Computed values

Task: estimate the PBE result for As (Cmmm).
Answer: density ρ 5.72 g cm⁻³, formation energy ΔEcp relative to the most competing phases 147 meV atom⁻¹, cohesive energy (E_coh) 2.82 eV/atom and electronic DOS g(EF) 0.47 per eV per atom
When As (R-3m) is measured, the cohesive energy is 302.5 kJ/mol. When As (α, R-3m) is measured, the density is 5778 kg/m³ (299 K).